Calculated properties

Compound; Symmetry; System; Functional; Remark; Result
monoclinic sodium niobium molybdenum oxide (Na₄Nb₄Mo₅O₂₇); C2; -; r2SCAN; -; calculated band gap 2.08 eV
1T-vanadium disulfide; -; -; r2SCAN; -; volume 18.5 Å³/atom
Sr2C7P; P-1; wavelength: 633, thickness: 10; r2SCAN, for the best-conducting or the mean polarisation; above a zero of ε1 at 1.75 eV that is too damped to count; energy of the lowest plasmon for the best-conducting or the mean polarisation 8.04 eV
orthorhombic scandium(III) telluride; Fddd; -; HSE06; -; calculated band gap 0.60 eV
rhombohedral cesium tin oxide (Cs₂Sn₂O₃); R-3m; -; r2SCAN; -; "hole mass in the heaviest direction 0.33 mₑ; density-of-states mass of the holes 0.29 mₑ; holes' distance to the next band at their edge 2.16 eV; holes' least distance to the next band, among the states near their edge 2.07 eV"
tetragonal lithium cadmium oxide (Li₄CdO₃); I-4m2; -; the Bethe-Salpeter equation (on r2SCAN's bands); -; "binding energy of the lowest singlet exciton by the Bethe-Salpeter equation 0.650 eV; height of the first bright exciton above the lowest singlet 0.000 meV; total oscillator strength of the first bright exciton 1.91 per nm³; best-polarised oscillator strength of the first bright exciton 2.9 per nm³; height of the lowest singlet exciton above the lowest triplet 157.8 meV"
trigonal gallium hafnium selenide (Ga₂HfSe₄); P-3m1; temperature: 300; Boltzmann equation in PET-MAD, on a structure that the potential relaxed and DFT didn't; -; "mean lattice thermal conductivity at 300 K by the Boltzmann equation in a learned potential 9.22 W/(m K); mean lattice thermal conductivity with one isotope of each element at 300 K by the Boltzmann equation in a learned potential 9.61 W/(m K); mean width of the phonons, as a share of their frequency, at 300 K by the Boltzmann equation in a learned potential 1.6 %; share of the lattice thermal conductivity that is tunnelling between modes at 300 K by the Boltzmann equation in a learned potential 1 %; share of the heat-carrying phonons' scattering that is by four-phonon collisions at 300 K by the Boltzmann equation in a learned potential 9 %; free path beyond which half of the heat is carried at 300 K by the Boltzmann equation in a learned potential 67.0 nm"
SrCd; Pm-3m; -; r2SCAN, for the best-conducting or the mean polarisation; -; energy of the lowest plasmon for the best-conducting or the mean polarisation 8.49 eV
tetragonal ZrZnAl₂ intermetallic; I4/mmm; -; r2SCAN; -; "density 5.10 g/cm³; energy above competing phases 96 meV/atom; cohesive energy 4.01 eV/atom; states at Fermi level 0.32 per eV per atom"
tetragonal InRbSi₂S₆; I4/mcm; gap: HSE06, wavelength: 589, thickness: 500; r2SCAN+rVV10 with independent particles and HSE06's gap, at 589 nm; -; "refractive index at 589 nm, if that lies below the direct gap 2.08; birefringence at 589 nm, if that lies below the direct gap 0.223"
tetragonal CaSiP₂; I-42d; -; r2SCAN+rVV10; -; volume 21.4 Å³/atom
tetragonal copper indium tin telluride (CuInSnTe₄); I-4; -; r2SCAN+rVV10; -; formation energy -0.26 eV/atom
orthorhombic BiI₂Br; Pnma; -; r2SCAN+D4; -; formation energy -0.58 eV/atom
rhombohedral InHgSbTe; R3m; temperature: 800; PET-MAD, by classical dynamics at 300 K; -; linear thermal expansion at 300 K in dynamics under a universal potential 7.5 10⁻⁶/K
hexagonal La₂URu₃ intermetallic; P6₃/mmc; -; PBEsol; -; magnetic moment 0.00 μB/atom
Mg7H12F2; Cm; -; r2SCAN; -; calculated band gap 5.22 eV